DFT results

1. OH-terminated α-cristobalite SiO₂(101), 4.9 single SiOH/nm², reaction O-SbBr2* + H2O → O-SbBr(OH)* + HBr (co-reactant's ligand exchange; following O-H* + SbBr3 → O-SbBr2* + HBr; the grafted Sb is bonded to one O of the surface), 1.63 nm² supercell: r2SCAN+rVV10 length of the new Sb-O bond in the product 1.94 Å, length of the new H-O bond in the product 0.98 Å